Within r2SCAN, Li₃Dy₂ErSe₆ (C2/m) is found to have an electron m* (∥ b) of 0.40 m₀, an effective electron mass in the a direction of 0.41 m₀ and an electron effective mass perpendicular to the ab plane of 0.54 m₀.

Cu₂MgSe₂ (Pnnm) was studied in r2SCAN, where its effective electron mass in the a direction equals 0.078 m₀, its electron effective mass along the c axis equals 0.089 m₀ and its electron m* (∥ b) equals 0.091 m₀.